First-principles data

r²SCAN+U gives BaMoSbO6 (space group P312, no. 149) a formation energy of -2.2 eV per atom. r2SCAN predicts that CaAu3Al7 (space group R-3c, no. 167) has a number of electrons in occupied 5d states per Au atom of 9.5, a centre of gravity of the occupied Au 5d states with respect to the Fermi energy of -5.98 eV, a number of electrons in occupied 3p states per Al atom of 2.3 and a centre of gravity of the occupied Al 3p states with respect to the Fermi energy of -3.68 eV. r²SCAN+U gives Na2TlMoF6 (space group P21/c, no. 14) a TCW of 0.11 K. r2SCAN gives Nb4Co2N (space group Fd-3m) a mean net atomic charge of Nb from Bader analysis of 0.91 e, a mean net atomic charge of Co from Bader analysis of -0.92 e and a mean net atomic charge of N from Bader analysis of -1.78 e. r²SCAN+rVV10 gives C10H13ClN2O4S (space group C2/m, no. 12) an electron mass parallel to the a-axis of 3.8 m₀ and a me* along b of 6.8 m₀. r2SCAN predicts that CaMgAg (space group Cmcm) has a magnitude of CQ(Mg) of 6.58 MHz, a highest NQR transition frequency for Mg of 1.97 MHz, an EFG tensor eigenvalue Vzz for Ag of 4.23 ×10²¹ V/m² and an electric field gradient asymmetry η at the silver nucleus of 0.05. r2SCAN gives ZrNbNiP (space group P21/m, no. 11) a Re εr at 633 nm wavelength of 6.4 and an imaginary permittivity ε″ at 633 nm of 19. HSE06 predicts that KNdPdO3 (space group C2/m) (remark: 4f levels left out) has a calculated smallest direct band-gap energy Eg,dir of 2.60 eV. r2SCAN gives HfPt2Zn (space group Pmmn, no. 59) an Im ε_inter at ħω = 3 eV of 15 and an Im ε_inter at ħω = 5 eV of 10. r²SCAN+U predicts that TlNpVCl6 (space group P-31c, no. 163) has an atomic volume of 31 Å³/atom. r2SCAN predicts that Sc2Ti2Ge2C (space group I4/mmm, no. 139) has an average Bader volume of Sc of 12.1 Å^3, an average Bader volume of Ti of 10.1 Å^3, an average Bader volume of Ge of 30.6 Å^3 and an average Bader volume of C of 13.3 Å^3. r2SCAN gives Mn2Ni3Ir3 (space group Pmmm, no. 47) an Im ε_inter at ħω = 0.5 eV of 140, an Im ε_inter at ħω = 0.75 eV of 78, an Im ε_inter at ħω = 1 eV of 58, an Im ε_inter at ħω = 1.25 eV of 44, an Im ε_inter at ħω = 1.5 eV of 37 and an Im ε_inter at ħω = 2 eV of 33. r2SCAN predicts that L12 NiPd3 has a volume magnetization μ0M of 0.42 T and a spin polarization at the Fermi level of -71 %. r²SCAN+rVV10 gives Fr2KH3 (space group Immm, no. 71) an energy separation between the two highest valence bands of 0.23 eV. HSE06 gives C4H2N4S4 (space group C2/c, no. 15) a calculated smallest direct band-gap energy Eg,dir of 4.35 eV and a calculated Eg^SOC of 4.33 eV. r2SCAN gives Pd4Cu (space group I4/mmm, no. 139) a Re εr at 633 nm wavelength of -14 and an imaginary permittivity ε″ at 633 nm of 18.